Calculated properties

formula, space group, case, method, theoretical band gap Eg [eV]
La4RhAg2In, R-3m, -, PBEsol+DMFT, 0.00
Ca2PdPtAu2Al4, Amm2, -, HSE03+SOC, 0.00
C6H16Al2Cl4N2, "P-1, triclinic", under uniaxial strain of -1% in the [010] direction, r2SCAN, 6.10
KAg2PCl6, R3, +1% biaxial strain in the (0001) plane, HSE06, 3.92
B3N2P, "Fmm2, orthorhombic", at 2 GPa, HSE06+D3(BJ), 0.95
AgCuF6, "P312, trigonal", "[1-100], [0001] shear strain component = +2.4%", PBEsol, 0.00
BaSrSn4, "P2/m, monoclinic", -, HSE06, 0.00
SrCd4Mg, "P4/mmm, tetragonal", -, PBEsol, 0.00
SrS3, Aea2, "+2.4% biaxial strain in the (001) plane, other dimensions held", B3LYP, 2.63
Sc3Cd2In, "P4/mmm, tetragonal", "+2.4% equibiaxial strain in (100), other strain components zero", BEEF-vdW, 0.00
C16H20S2, "P-1, triclinic", at 4 GPa, HSE06+D3(BJ), 3.09
PdNi3Au3In3, "P3m1, trigonal", "(0001) biaxial strain, ε = -0.8%", r2SCAN, 0.00
Rb2MgGeS4, "I-42m, tetragonal", -, B1WC, 4.12
Ga4TeS3, "Pm, monoclinic", -, SCAN, 1.48
Fe2NiB, "I-4, tetragonal", under uniaxial strain of +4.5% in the [100] direction, PBEsol+DMFT, 0.00
LiY2RuO6, "C2/m, monoclinic", at 20 GPa, r²SCANh, 1.68